Computed values

crystal	theory	remark	distance to the closest Rh atom at the energetically most favorable site [Å]	height h at the preferred adsorption site, above the top atom of the clean surface [Å]	Bader charge in the most favourable adsorption site [e]	abs(ms) of the adatom from Hirshfeld partitioning, lowest-energy adsorption site [Bohr magnetons]
single V adatom on the Rh(100) surface	r2SCAN+rVV10	the program warned about an electronic state	2.30	1.35	1.06	0.00